## PtI2 in #64
r²SCAN results
V/N: 36.6 Å³/atom

## Zr4ON3 in Pm-3m
r²SCAN results
V/N: 12.0 Å³/atom